First-principles data

crystal  space group  system  functional  peak thermoelectric power factor per relaxation time at 600 K for a thermopower magnitude of 100 μV/K or more [×10¹⁰ W/(m K² s)]  peak thermoelectric power factor per relaxation time at 900 K for a thermopower magnitude of 100 μV/K or more [×10¹⁰ W/(m K² s)]
beryllium selenide (BeSe)  P4_2/mnm  conduction electrons  HSE06+SOC  15  37